mBEEF gives ScNiZnAl (space group F-43m) an electronic DOS in a window of about ±0.2 eV centered on the Fermi energy of 0.467 states/eV per atom and an average Fermi velocity of 4.668 10⁵ m/s.

vdW-DF3-opt2 predicts that K2TeCl4I2 (space group I4/mmm) has a formation enthalpy of -1.29 eV per atom.

HSE06 predicts that Ba6NiAu (space group P-31c) (+0.75% shear strain between [1-100] and [0001]) has an electronic DOS in a window of about ±0.4 eV centered on the Fermi energy of 0.762 states/eV per atom, an E_strained − E_unstrained of 0.064 meV atom⁻¹ and a shearing stress (τ) of 0.055 GPa.

PBEsol gives Na2PdF3Cl (space group Amm2) a density ρ of 3.739 g/cm³, a ⟨dNN⟩ of 2.129 Å, an a-axis lattice constant of 3.238 Å, a unit cell dimension b of 9.283 Å, a c-axis lattice parameter of 7.235 Å and a ⟨d⟩ from the Na site to its 6 NNs of 2.496 Å.

r2SCAN gives tetragonal ordered AlP0.5Sb0.5 (space group I-42d, no. 122) (ε_[100] = -2.4%, uniaxial) a harmonic mean of the directional hole effective masses of 0.309 m_0, an E_strained − E_unstrained of 3.275 meV atom⁻¹ and a tension-positive uniaxial stress of -1.729 GPa.

HSE06 gives Ca4ZnO5 (space group I4) (+0.5% biaxial strain in the (001) plane) a computed band gap of 4.74 eV.

PBEsol predicts that trigonal MgZn5S5Se (space group P3m1, no. 156) has a volume of 20.3 Å^3/atom.

LDA predicts that MoFe4Au (space group F-43m) (remark: doubtful) has an electronic DOS in a window of about ±0.2 eV centered on the Fermi energy of 0.990 states/eV per atom, a DOS spin polarization near EF of -30.21 % and a maximum local spin moment of 1.530 μB.